First-principles data

C10H8BrN3O2 [P21/m, #11] (-2% biaxial strain in the (001) plane) was studied in evGW@r2SCAN, where its calculated direct band gap equals 5.561 eV. Ba3In2O5Se [P4/mmm, #123] was studied in WC, where its calculated direct band gap equals 0.359 eV. the potassium copper gold chloride K2CuAuCl6 [I4/mmm, #139] (+1.5% biaxial strain in the (001) plane, other dimensions held) was studied in TASK (remark: doubtful: the result may owe much to the strain of another method's geometry), where its calculated direct band gap equals 0.616 eV. GeS4Zn3 [Pmm2, #25] was studied in N12, where its calculated direct band gap equals 1.969 eV.